First-principles data

[r²SCAN+rVV10] Sr2Si5N8 (space group Pmn21, #31): magnetic moment per atom = 0.0 μB/atom